Computed values

Compound & Symmetry & Case & Functional & Remark & Result \\
\hline
Au2AlGaS4 & I-4, no. 82 & - & DFT-HSE06 & - & computed direct band gap 1.504 eV; harmonic average of the effective mass of holes over crystal directions 0.560 m0 \\
LiZnSO4F & C2/c & - & BEEF-vdW & - & electron band mass 0.54 m0 \\
In5GaS8 & I-4, no. 82 & under 2 GPa pressure & DFT-r2SCAN & - & lattice constant a 8.989 Å; c-axis length 7.757 Å; theoretical density 4.770 g/cm^3; mean NN distance 2.461 Å; shortest In nearest-neighbour distance 2.488 Å; longest In–neighbour distance in the first coordination sphere 2.888 Å \\
CsKCa2As2 & P4mm, no. 99 & - & PET-OMAD-S+D3(BJ) (machine-learned potential) & without LO-TO splitting & maximum zone-center phonon frequency (no LO-TO splitting) 236 cm-1 \\